Calculated properties

## TaWRu4Pt2 (#139)
optPBE-vdW results
formation energy: -0.31 eV per atom

## Zr3Si5 (#189)
MACE-MPA-0 (machine-learned potential) results
formation energy: -0.62 eV per atom